DFT results

Q: What does r2SCAN give for Sr3Mn3W2O12 in C2, No. 5?
A: The ρ_calc is 6.59 g/cm³, the decomposition energy (negative if stable) is 45 meV atom⁻¹ and the crystal binding energy relative to isolated atoms is 5.85 eV atom⁻¹.